IrSnTe4 (C2/m), P2/m configuration, 0% heteroatomic pairs by r2SCAN -> a 13.77 Å, length of lattice vector b 4.096 Å, cell parameter along the c axis 7.100 Å, D_calc 7.931 g/cm³, average nearest-neighbor distance 2.814 Å
CrNiPd6 (P4/mmm) by HSE06 (remark: not the ground state; doubtful) -> E_form -0.17 eV atom⁻¹
Ag2Bi2ZrO4Se2 (I4/mmm), +0.75% (001) biaxial strain by PBEsol -> computed minimum direct band gap 1.006 eV
NbMoS4, 2D sheet, biaxially strained in plane by +1% by r2SCAN -> computed band gap Eg 0.00 eV